DFT results

| crystal | space group | theory | shear modulus [GPa] | elastic modulus [GPa] |
|---|---|---|---|---|
| NiThO₃ | No. 62 | r2SCAN+U | 74 | 195 |